{"formula": "AlGeSe", "sg": "R-3m, No. 166", "xc": "r²SCAN+rVV10", "shear modulus [GPa]": 23, "E-modulus [GPa]": 57}
{"formula": "Mg2SnGeN4", "sg": "Pmn21", "xc": "DFT-HSE06", "volume per atom [Å3/atom]": 12.7}
{"formula": "Gd2CF2", "sg": "P-3m1, No. 164", "case": "(0001) surface plane", "xc": "DFT-r2SCAN", "surface energy per unit area [J/m2]": 0.35}
{"formula": "ScHfN", "sg": "P3m1, No. 156", "case": "(0001) surface plane", "xc": "DFT-r2SCAN", "surface energy per unit area [J/m2]": 1.64}
{"formula": "Ti6Co5Cu", "sg": "Immm, No. 71", "xc": "DFT-r2SCAN", "degree of elongation of the equilibrium particle shape": 1, "flatness of the Wulff polyhedron": 1.01, "surface energy weighted by Wulff facet area fractions [J/m2]": 2.198, "5 nm particle formation energy [eV per atom]": -0.096, "sphericity Ψ of the equilibrium particle shape": 0.92}
{"formula": "Zn3BeS4", "sg": "I-42m, No. 121", "xc": "r²SCAN+rVV10", "density [g/cm3]": 3.85, "ΔE vs. competing phases [meV atom⁻¹]": 10, "atomisation energy per atom [eV per atom]": 3.67}
{"formula": "Ca2RhZn3", "sg": "R-3m, No. 166", "case": "(11-23) surface plane", "xc": "DFT-r2SCAN", "E_vac − EF [eV]": 3.00}
{"formula": "Co8Rh15VS32", "sg": "R-3m", "xc": "DFT-r2SCAN", "density [g/cm3]": 5.41, "ΔE vs. competing phases [meV atom⁻¹]": 4, "atomisation energy per atom [eV per atom]": 4.54}
{"formula": "β-TeO3", "xc": "DFT-r2SCAN", "Fröhlich coupling constant for electrons": 1.49, "large electron polaron binding energy [meV]": 106.9, "effective mass of the large electron polaron [mₑ]": 0.709, "Fröhlich αh": 4.31, "binding energy of the large hole polaron [meV]": 321.9, "Fröhlich polaron mass for holes [mₑ]": 11.998}
{"formula": "Sc4BiS2", "sg": "Pnma, No. 62", "xc": "DFT-r2SCAN", "remark": "the magnetic order is undecided", "highest magnetic moment on any atom [μB]": 0.09, "volume magnetization μ0M [T]": 0.04, "abs((N_↑ − N_↓)/(N_↑ + N_↓)) at EF [%]": 21}
{"formula": "NaSr15Cu8O24", "sg": "C2", "xc": "r²SCAN+U", "shear modulus [GPa]": 59, "E-modulus [GPa]": 148}
{"formula": "Ti3W", "sg": "P4/mmm, No. 123", "xc": "DFT-r2SCAN", "density [g/cm3]": 8.10, "ΔE vs. competing phases [meV atom⁻¹]": 109, "atomisation energy per atom [eV per atom]": 5.42, "density of states at the Fermi energy [per eV per atom]": 1.36}
{"formula": "NdGa3", "sg": "P63/mmc, No. 194", "case": "(20-21) surface plane", "xc": "DFT-r2SCAN", "surface energy per unit area [J/m2]": 1.04}
{"formula": "TaMoB3", "sg": "Cmcm, No. 63", "case": "(131) surface plane", "xc": "DFT-r2SCAN", "E_vac − EF [eV]": 4.54}
{"formula": "Cu5Si", "sg": "R32, No. 155", "xc": "DFT-r2SCAN", "formation energy per atom [eV per atom]": -0.05}
{"formula": "calcite-type TiBO3", "case": "(10-17) surface plane", "xc": "DFT-r2SCAN", "remark": "may be polar", "surface energy per unit area [J/m2]": 1.27}
{"formula": "Ta2S", "sg": "Cmcm, No. 63", "case": "no spin", "xc": "optB86b-vdW", "density [g/cm3]": 11.95, "density of states at the Fermi energy [per eV per atom]": 0.669}
{"formula": "Ti2Si2O7", "sg": "C2/m, No. 12", "xc": "r²SCAN+rVV10", "flatness of the Wulff polyhedron": 1.27}
{"formula": "Mg3Ag2", "sg": "I4/mmm, No. 139", "case": "(001) surface plane", "xc": "DFT-r2SCAN", "surface energy per unit area [J/m2]": 0.78}
{"formula": "Pr2PdBi4", "sg": "P-4m2", "xc": "r²SCAN+rVV10", "volume per atom [Å3/atom]": 29.5}
{"formula": "PbPd3P16F48", "sg": "I-4m2, No. 119", "xc": "r²SCAN+rVV10", "remark": "the magnetic order is undecided", "highest magnetic moment on any atom [μB]": 0.40, "volume magnetization μ0M [T]": 0.02}
{"formula": "Ni2Al3", "sg": "I4/mmm, No. 139", "xc": "DFT-r2SCAN", "shear modulus [GPa]": 70, "E-modulus [GPa]": 183, "observed": "Ni2Al3 (P-3m1): Young's modulus = 224 GPa"}
{"formula": "Gd2HfS5", "sg": "Pnma, No. 62", "xc": "DFT-r2SCAN", "degree of elongation of the equilibrium particle shape": 1.08, "flatness of the Wulff polyhedron": 1.38, "area fraction of the dominant facet family in the Wulff shape [%]": 24, "surface energy weighted by Wulff facet area fractions [J/m2]": 0.71, "5 nm particle formation energy [eV per atom]": -2.042, "sphericity Ψ of the equilibrium particle shape": 0.92}
{"formula": "Li2CdSn2", "sg": "I41/amd, No. 141", "xc": "r²SCAN+rVV10", "shear modulus [GPa]": 25, "E-modulus [GPa]": 64}
{"formula": "Sc2Ti2O7", "sg": "C2/m, No. 12", "xc": "r²SCAN+rVV10", "density [g/cm3]": 3.46, "ΔE vs. competing phases [meV atom⁻¹]": 25, "atomisation energy per atom [eV per atom]": 7.07}
{"formula": "Cu2MgGeTe4", "sg": "I-42m, No. 121", "xc": "DFT-HSE06", "net spin moment [μ_B/atom]": 0.00}
{"formula": "CrB-type CaSi", "sg": "Cmcm", "xc": "DFT-r2SCAN", "average vacancy-set energy [eV]": 1.43}
{"formula": "Tl6SnBr8", "sg": "Fm-3m, No. 225", "xc": "DFT-HSE06", "theoretical energy gap [eV]": 2.85}
{"formula": "LiCrTiO4", "sg": "P4322", "xc": "r²SCAN+U", "formation energy per atom [eV per atom]": -2.80}
{"formula": "PtAg2S", "sg": "Cmcm, No. 63", "case": "(530) surface plane", "xc": "RPBE", "surface energy per unit area [J/m2]": 0.36}
{"formula": "La16ReO16Se3S8", "sg": "Cm, No. 8", "case": "(001) surface plane", "xc": "DFT-r2SCAN", "remark": "may be polar", "surface energy per unit area [J/m2]": 0.65}
{"formula": "Sr2ZnAsN", "sg": "P21/m, No. 11", "xc": "DFT-r2SCAN", "density [g/cm3]": 4.84, "ΔE vs. competing phases [meV atom⁻¹]": -58, "atomisation energy per atom [eV per atom]": 3.54}